Calculated properties

| Crystal | Space group | System | Functional | Remark | Result |
|---|---|---|---|---|---|
| amorphous GaZnO_x (Ga/Zn = 2/1) | - | Zn atom (bonded to 4 O; to 3 O without the defect; 3.83 Å from the defect) at interstitial H (charge +1; as a hydroxyl; nearest metals Ga at 2.3 Å, Ga at 2.4 Å, Ga at 2.6 Å, Zn at 2.6 Å and Zn at 3.0 Å) | r2SCAN meta-GGA | such values missed their lab check; a learned potential made the glass | electric quadrupole interaction constant C_Q(⁶⁷Zn) 34.8 MHz; asymmetry parameter η of the electric field gradient tensor 0.50 |
| zinc-blende ZnS | - | Hᵢ–V(Zn), charge -1, atom: S with 3 Zn at 2.26 to 2.27 Å, 2.2 Å from the defect | r2SCAN meta-GGA | leaves out electrons in basins with no nucleus | ground-state partial charge on sulfur from Bader analysis -0.91 e; Bader charge difference Δq of S (defective minus pristine crystal) 0.03 e |
| unsupported (101) nanosheet comprising 6 cationic layers of t-Hf₀.₅Zr₀.₅O₂ (P42/nmc) | - | indexed on a 3.6 × 3.6 × 5.2 Å cell, Hf and Zr in alternate planes, with 2 H2O taken up on each face, doped with 1 Sr for Hf and 1 O vacancy per 45 Å² cell, dopants in the outermost cation layer at the face with the higher vacuum level before doping | one-shot HSE06 on r2SCAN+rVV10 orbitals and geometries | not checked against measurements; sensitive to the arrangement of H; the k-mesh can miss a band edge | ionization potential, face with the higher vacuum level before doping 6.32 eV; ionisation energy at the face with the lower vacuum level before doping 7.70 eV; χ, face with the higher vacuum level pre-doping 0.85 eV; EA of the face with the lower vacuum level before doping 2.23 eV; computed bandgap (counting any surface states) 5.47 eV |
| 2H-MoS2 | P63/mmc | Cl on S's site next to interstitial H, 2H polytype, at the measured lattice, charge -1, Cs symmetry | HSE06 hybrid DFT | - | mean bond length d_H–Mo from the defect H to its 2 nearest Mo atoms (72-atom host supercell, 1×1×1 k-mesh) 1.812 Å |
| non-crystalline In–Ga–Zn oxide with [In]:[Ga]:[Zn] = 2:3:1 | - | Zn atom (bonded to 4 O; to 5 O without the defect; 2.21 Å from the defect) at an O vacancy (charge 0; the missing O was bonded to 2 Ga and 1 Zn; nearest metals Ga at 0.9 Å, Ga at 2.0 Å, Zn at 2.2 Å, Zn at 2.9 Å and Ga at 3.2 Å) | r2SCAN meta-GGA | not checked against measurements; a learned potential made the glass; includes a lasting rearrangement of the glass; with the core hole its sign may differ | initial-state ΔBE(Zn 1s) vs. the Zn mean in the defect-free film 0.43 eV; initial-state contribution to the Zn 1s binding energy shift, referenced to the same atom with no defect present 0.38 eV |
| amorphous In-Ga-Zn oxide (In:Ga:Zn = 1:2:1) | - | O atom (bonded to 1 In, 1 Ga and 1 Zn; to 1 In, 1 Ga and 2 Zn without the defect; 2.11 Å from the defect) at an O vacancy (charge +2; the missing O was bonded to 2 In, 1 Ga and 1 Zn; nearest metals Ga at 2.1 Å, In at 2.3 Å, Zn at 2.6 Å, In at 3.1 Å and Zn at 3.3 Å) | HSE06 on r2SCAN geometries | such values missed their lab check; a learned potential made the glass | NQCC C_Q for ¹⁷O 4.37 MHz |
| an extra Be atom in amorphous Si3N4 | - | Fermi level at mid-gap | HSE06 on r2SCAN geometries | not checked against measurements; a learned potential made the glass; no lower charge was tried; the guest binds to a flaw of the glass in some cells | most stable charge state 0.00 e |
| amorphous Al2O3 on amorphous InGaZnO4 | - | O atom (bonded to 1 Ga at 1.83 Å, 1 Al at 1.84 Å and 1 Cu at 1.91 Å; bonded to the added Cu; 0.7 Å into the amorphous InGaZnO4 from the interface) at Cu on Ga's site with added H (charge 0; spin moment 1 μB; 1.5 Å into the amorphous InGaZnO4 from the interface) in a stack | r2SCAN ΔSCF on HSE06 geometries | atoms' shifts narrowly missed their lab check; one small model of the interface; the mean of any spin-split line; includes a wider rearrangement of the stack | O 1s chemical shift from the average binding energy in the bulk-like region of the amorphous InGaZnO₄ in the absence of the defect 0.15 eV |
| gaseous NFCl | - | name: chlorofluoronitrogen | G0W0@ωB97X-D3(BJ)//ωB97X-D3(BJ) | not checked against measurements | ionization energy of occupied level 7, counted from the highest, degenerate levels grouped 14.5 eV; ionization energy of occupied level 8, counted from the highest, degenerate levels grouped 17.1 eV; ionization energy of occupied level 9, counted from the highest, degenerate levels grouped 17.8 eV; ionization energy of occupied level 10, counted from the highest, degenerate levels grouped 18.3 eV; ionization energy of occupied level 11, counted from the highest, degenerate levels grouped 18.8 eV; ionization energy of occupied level 12, counted from the highest, degenerate levels grouped 23.4 eV |
| Si–Si oxidation reaction between the HO₂⁻ anion and the Si(SiH₃)(OH)₂–SiH₃ molecular cluster model of silicon in water | - | 1 mol L⁻¹ etchant, stepwise oxidation mechanism, no extra explicit waters | ωB97M-V/SMD//B3LYP-D4 | this method missed its lab check; with so few waters the barrier may be far off | Gibbs free energy barrier at 25 °C (largest rise from the reactants or any preceding minimum) 24.9 kJ mol⁻¹; log₁₀(k_TST/s⁻¹) per bond (25 °C, [etchant] = 1 M) 8.4 |
| TiAlN₂ | I4₁/amd, No. 141 | vacancy-mediated rhodium diffusion, alloy with ordered site occupancy, diffusing atom at a N lattice site, forming a pair with a missing N atom | r2SCAN meta-GGA | not checked against measurements; activation energies built on it missed their lab check | migration barrier in all three dimensions 3.89 eV; energy of the highest solute–vacancy exchange transition state above the lowest-energy solute–vacancy pair 1.06 eV |
| the aqueous cleavage of the Zn-Se bond of Zn(OH)(H2O)2-SeH (a cluster model of ZnSe) by H3PO4 | - | 3 further explicit waters, etchant at 1 mol/L, a path on which the metal first binds the new group | PBE0-D3(BJ)/SMD//B3LYP-D4 | this method missed its lab check; includes the metal's uptake of water; the metal may hold too few waters | Gibbs free energy of the reactant complex relative to the separated reactants at 25 °C -49.4 kJ mol⁻¹; activation free energy from the separated reactants to the first transition state (Zn–O bond formation) at 25 °C -27.7 kJ mol⁻¹; Gibbs free energy of the intermediate (bond intact, new non-water ligand on the metal) relative to the separated reactants at 25 °C -64.7 kJ mol⁻¹; Gibbs free energy change ΔG on going from the separated reactants to the second TS (Zn–Se scission) at 25 °C -6.9 kJ mol⁻¹; ΔG_PC relative to isolated reactants (T = 25 °C) -18.3 kJ mol⁻¹ |
| bare cubic TaN(100), distorted | - | surface Ta atom (bonded to 5 N, and to C of the adsorbate; 0.5 Å below the adsorbate-free surface's top heavy atom; one of 2 alike) beside intact adsorbed pyrrole, coverage 0.65 per nm² | RPBE ΔSCF on r2SCAN+rVV10 geometries | its lab check passed, but had no case like this; the thin slab distorts; the surface is metastable, as it has a lower form; the slab is probably too thin, so it may be 0.4 eV off; its calibration, in a metal, may not carry over | E_B(Ta 4f7/2) (E_F = 0, calibrated to one experimental line) 23.58 eV |
| thermal ALD of Ir on Ir(100) from Ir(CH2CHCH2)3, then O3, then H2 | - | doses: 10 Pa for 2 s then 100 Pa for 10 s then 100 Pa for 10 s, with 5 s purges | a mean-field microkinetic model on optB88-vdW//rev-vdW-DF2 (worse than guessing on published processes) | this model missed its lab check; the model has no sink for the precursor's carbon, so any that stays limits growth | minimum ALD-window substrate temperature (50–400 °C scanned) 125 °C |
| SrO-ended tetragonal SrTiO₃(001) after HF adsorption at 2.5 per nm² on the bare surface | - | reaction HF(g) → HF(surface, split or whole), lateral cell area of 1.21 nm² | HSE06//r2SCAN+rVV10 | not checked against measurements | ΔE_r averaged over coverage from 0 to this value -2.07 eV; mean ΔE_rxn from 0.8 nm⁻² up to this coverage -2.02 eV |
| acid (H₃O⁺) hydrolysis of the Ti–O bond of the Ti silicate cluster model Ti(OSiH₃)₂(OH)–OSiH₃ in water | - | hydrolysis in 1 M etchant with 3 extra explicit solvent waters | ωB97M-V/SMD//B3LYP-D4 | this method missed its lab check; includes the metal's uptake of water; the metal may hold too few waters; forms with a further bridge, which can be much lower, were left out | electronic energy of the reactant complex relative to the isolated reactants -96.9 kJ mol⁻¹; transition-state electronic energy for Ti–O bond cleavage relative to separated reactants -35.8 kJ mol⁻¹; electronic energy change from the isolated reactants to the product complex -64.3 kJ mol⁻¹ |